Computed values

crystal, case, theory, remark, segregation energy from a substitutional site in bulk Rh (negative if bound) (most stable site) [eV]
Ag at the Σ9 (114)[1-10] symmetric tilt grain boundary in fcc Rh, one solute atom per 1.23 nm², RPBE, the same calculation in r2SCAN missed its lab check, -0.74